When a P$_\text{Te}$ center in ordered In$_{0.5}$Ga$_{0.5}$S$_{0.5}$Te$_{0.5}$ (space group No. 187) (sublattice concentration 1/8) is calculated with vdW-DF2, the ΔE$_{sub}$ is 0.8 eV. When an Au$_\text{Pt}$ center in sudovikovite (PtSe$_{2}$) (sublattice concentration 1/9) is calculated with r²SCAN+rVV10 (remark: doubtful: it includes the strain energy of another functional's geometry), the ΔE$_{sub}$ is 1.7 eV. When a Pd$_\text{Sn}$ center in stannite Cu$_{2}$ZnSnS$_{4}$ (sublattice concentration 1/4) is calculated with r²SCAN, the ΔE$_{sub}$ is 1.6 eV. We ran SCAN+rVV10 on a Sb$_\text{Bi}$ center in CoBiAsO$_{5}$ (space group No. 2) (sublattice concentration 1/4) (remark: doubtful: it includes the strain energy of another functional's geometry) and found that its ΔE$_{sub}$ is -0.4 eV. When a Cd$_\text{In}$ center (site 2 of 2) in ordered In$_{0.6}$Ga$_{0.4}$N (space group No. 119) (sublattice concentration 1/15) is calculated with OFR2 (remark: doubtful: it includes the strain energy of another functional's geometry), the ΔE$_{sub}$ is 2.1 eV. We ran PBEsol on a Fe$_\text{Co}$ center (next to 8 Ga) in Co$_{3}$ZnGa$_{2}$ (space group No. 123) (sublattice concentration 1/12) and found that its ΔE$_{sub}$ is 0.4 eV. We ran r²SCAN on an Ag$_\text{Pd}$ center in SrPdSb (space group No. 194) (sublattice concentration 1/12) and found that its ΔE$_{sub}$ is 0.5 eV. We ran HSE06 on Cd substituting for Zn (site 1 of 3) in Mg2Zn5O7 (space group C2/m) (1 in 15) (remark: doubtful: it includes the strain energy of another functional's geometry) and found that its ΔE$_{sub}$ is 1.3 eV. We ran PBEsol on a Bi$_\text{Ge}$ center (site 1 of 3) in Ba$_{2}$MgAu$_{3}$Ge$_{4}$ (space group No. 115) (sublattice concentration 1/16) and found that its ΔE$_{sub}$ is 0.4 eV. When a Zn$_\text{Cd}$ center in MgCd$_{2}$O$_{3}$ (space group No. 36) (sublattice concentration 1/12) is calculated with PBEsol, the ΔE$_{sub}$ is -0.8 eV. We ran GAM on an Au$_\text{Rh}$ center in NbRhSi (space group No. 62) (sublattice concentration 1/8) (remark: doubtful: it includes the strain energy of another functional's geometry) and found that its ΔE$_{sub}$ is 2.2 eV. We ran AM05 on an In$_\text{Pb}$ center (site 2 of 4) in ordered Pb$_{2}$CdSe$_{1.5}$Te$_{1.5}$ (space group No. 8) (sublattice concentration 1/12) (remark: doubtful: it includes the strain energy of another functional's geometry) and found that its ΔE$_{sub}$ is 0.4 eV. When a Ga$_\text{Zn}$ center in Ni$_{4}$Cu$_{3}$Zn (space group No. 139) (sublattice concentration 1/4) is calculated with r²SCAN+SOC, the ΔE$_{sub}$ is -0.8 eV. We ran SevenNet-0 (machine-learned potential) on a Pb$_\text{Bi}$ center in Ba$_{2}$Au$_{7}$Bi (space group No. 115) (sublattice concentration 1/4) and found that its ΔE$_{sub}$ is 0.0 eV. We ran PBEsol on a Sb$_\text{Ge}$ center in Ca$_{5}$GaGe$_{2}$ (space group No. 140) (sublattice concentration 1/8) and found that its ΔE$_{sub}$ is -0.6 eV. We ran PBEsol on an Ag$_\text{Ir}$ center (site 2 of 2) in MoIr$_{2}$ (space group No. 62) (sublattice concentration 1/16) and found that its ΔE$_{sub}$ is 2.1 eV.